When the band of the antisymmetric deformation of CH3 bonded to N (the lower in wavenumber of 2 such; 2 modes per cell) at the reacting site after the step O-H* + O-Hf(NEtMe)3* → (O)2Hf(NEtMe)2* + HNEtMe (earlier: Hf(NEtMe)4 binds at O-H and loses NEtMe as HNEtMe) on amorphous SiO2 surface with 4.1 OH groups per nm² (1.5 nm² cell) is calculated with GGA-PBEsol (remark: not checked against measurements; one small patch, and a learned potential made the glass; the product may have lower forms; rough, from few k-points), the integrated IR absorption intensity per cell, summed over both in-plane polarisations is 23 km/mol.